DFT results

Q: What does PBE+U give for Ba₂MoCrO₆ in No. 139?
A: The V/N is 13 A^3/atom.